Simulation summary

Formula; Space group; Method; Shear modulus [GPa]; Modulus of elasticity in tension [GPa]
monoclinic Ba7ZrTa8O16N8; Pm, #6; DFT (r2SCAN); 93; 233